DFT results

At the DFT-LDA level, a bilayer of α-In2Se3-type In2S3 (fourfold side up) on α-In2Se3-type In2S3 (fourfold side down) midway between AbBcA BaCcB and AbBcA CbAaC stacking (under a vertical pressure of 4 GPa, sites lettered from the bottom, anions in capitals) (remark: not checked against measurements; a layer's own planes slip at some shifts, so it may keep its form only by symmetry) shows an energy (enthalpy) relative to AbBcA BaCcB stacking of 65.17 meV per unit cell and an interlayer gap Δz between the interfacial atomic planes of 2.499 Å.